Within rev-vdW-DF2, SiH<sub>3</sub>CH<sub>3</sub> on Si-terminated tetragonal MoSi<sub>2</sub>(112) with 16.9 preadsorbed F atoms per nm² (1.24 nm² surface supercell) (remark: the surface itself rearranges; the layer has a lower arrangement that the search missed; may include a further rebuilding of the surface) is found to have a C–H bond length in the adsorbate of 1.10 Å, a C–Si bond length in the adsorbate of 1.88 Å and a Si–H bond length in the adsorbate of 1.49 Å.
SiH<sub>3</sub>CH<sub>3</sub> adsorbed on the Si-terminated C54-TiSi<sub>2</sub>(111) surface precovered with 8.8 Si atoms/nm² (1.36 nm² surface supercell) was studied in rev-vdW-DF2, where its C–H bond length in the adsorbate equals 1.10 Å, its C–Si bond length in the adsorbate equals 1.88 Å and its maximum Si–H bond distance in the adsorbate equals 1.50 Å.